[HSE06 on r2SCAN geometries] amorphous mixed oxide of indium, gallium and zinc in the atomic proportions 3:1:2, O atom (bonded to 3 In at 2.04 to 2.36 Å), defect-free, quenched sample 2 (remark: such values missed their lab check; a learned potential made the glass): ¹⁷O C_Q = 5.40 MHz
[rev-vdW-DF2//r2SCAN+rVV10] clean (110) surface of tungsten, reaction [C3H7O]* + HfCp(NMe2)3 → NMe2* + [C3H7O]Hf(C5H5)(NMe2)2 (HfCp(NMe2)3 = (cyclopentadienyl)tris(dimethylamido)hafnium) at a full inhibitor layer of isopropanol (bound by iPrOH → C3H7O* + ½ H2; 4.0 per nm²), less one molecule per cell,, 1.48 nm² cell (remark: not checked against measurements): energy of the adsorbed products relative to the separated reactants = -0.48 eV, net reaction energy with reactants and products at infinite separation = 0.17 eV
[PBEsol on r2SCAN geometries] magnesium oxide (MgO) (No. 225), slip by 1/2[11̄0] on the (111) plane (remark: not checked against measurements): unstable stacking energy, atoms relaxed only perpendicular to the fault plane = 2326 mJ/m²
[r2SCAN+rVV10] (101) surface of α-cristobalite SiO₂ with a single-silanol density of 4.9 nm⁻², etch step (*O)3Si(CH3) + HCl(g) → (*O)3SiCl + CH4(g) (HCl replacing CH3), 1.63 nm² cell: E_HOMO − E_vac of the slab (after the step, any gaseous product desorbed) = -8.05 eV, position of the slab's lowest empty electronic level after the step and loss of any gaseous product (vacuum level set to zero) = -1.54 eV, dipole moment change Δμ_z per cell (z pointing out of the surface, after minus before the step, any volatile product removed) = -0.19 e Å